1. AsHf6Sb2(10-10) surface (P-62m), 19.4 Å thick film: r²SCAN+SOC (remark: doubtful: it includes the strain energy of another functional's geometry) surface energy 1.37 J/m²
2. Ir3V (Pm-3m), Mg_V, on 1 of 8 sublattice sites: HSE06 hybrid DFT density of states within about 0.4 eV of the Fermi level 0.372 states/eV per atom
3. As4Cd5Cs2P2Zn3 (Fmm2): r2SCAN meta-GGA volume 25.7 Å³ per atom
4. Cd4HgS4Se2Zn (Cm): GGA-PBEsol mean distance from Hg to its 4 nearest neighbours 2.590 Å, mean distance from Zn to its 4 nearest neighbours 2.395 Å
5. Nb8Pd (Fmmm): GGA-PBEsol calculated band gap 0.00 eV
6. Nb5Fe (Cmmm), (100) surface, 6.8 Å film: GGA-PBEsol surface energy 2.45 J/m²
7. GdRbTe4 (P4/nbm), Sr_Gd, on 1 of 4 sublattice sites: GGA-PBEsol substitution energy 0.54 eV
8. Pb5STe3Se (Imm2): GGA-PBEsol volume 30.8 Å³ per atom
9. Hf2MnPd9 (P4/mmm), Sc substituting for Hf, 1 in 4: HSE06 hybrid DFT (remark: doubtful: it includes the strain energy of another functional's geometry) substitution energy 0.19 eV
10. O4PbZr (I41/a): HSE06 hybrid DFT calculated band gap 3.15 eV
11. AlCu4Ti (Cmmm): LAK density of states within about 0.4 eV of the Fermi level 0.289 states/eV per atom
12. Al3As2GaP2 (Pm): GW (G0W0@PBE) calculated band gap 1.95 eV
13. Ca2MgZn3 (R-3m), Zn_i⁰, periodic cell with 24 atoms: HSE06 hybrid DFT density of states within about 0.4 eV of the Fermi level 0.418 states/eV per atom
14. Ag2GeS3 (Cc): GGA-PBEsol (remark: doubtful: the gap is so narrow that the bands may be inverted) hole mass (harmonic mean over directions) 0.226 m_e
15. Ru3Sc2Si3Ti(010) surface (Amm2), 11.6 Å thick film: HSE06 hybrid DFT work function 3.88 eV
16. Sb4Ta5 (I4/m), Ta_Sb⁰, 27-site supercell, μ_Sb at the Sb-rich limit: r2SCAN meta-GGA formation energy 2.79 eV
17. Co2Cu4GeO10Si (Cm): AM05+U magnetic moment 0.56 μB per atom
18. MoO6V2(100) surface (P42/mnm), 4.7 Å thick film: HSE06 hybrid DFT calculated smallest direct gap 0.826 eV
19. NiAs-type AlP (P63/mmc), (10-10) surface, 15.5 Å film: HSE12 density of states within about 0.2 eV of the Fermi level 0.078 states/eV per atom
20. KAt (Fm-3m): r2SCAN meta-GGA calculated smallest direct gap 3.594 eV
21. rock-salt CaO (Fm-3m), Sn substituting for Ca, 1 in 16: HSEsol calculated widest gap near the Fermi level 3.008 eV, calculated gap between filled and empty levels 3.008 eV; vs experimental value: undoped CaO (rock-salt, Fm-3m): band gap 7.09 eV
22. Ni2Se3 (R-3c), (10-11) surface, 10.0 Å film: GGA-PBEsol density of states within about 0.2 eV of the Fermi level 0.625 states/eV per atom
23. Bi2O9Si3 (P63/m), Ti_Bi, on 1 of 4 sublattice sites: RS-DDH calculated widest gap near the Fermi level 4.502 eV, calculated gap between filled and empty levels 4.502 eV, net spin moment of the cell 1 μB, largest spin moment on one atom 0.864 μB
24. GaInPt4Y2(10-10) surface (P-3m1), 11.5 Å thick film: HISS+SOC (remark: doubtful: it includes the strain energy of another functional's geometry) surface energy 1.81 J/m²